Calculated properties

formula, symmetry, case, theory, magnetic moment [Bohr magnetons per atom]
tetragonal Mn2AlSi (110) surface, P4/mmm, 4.1 Å thick, r2SCAN meta-GGA, 1.6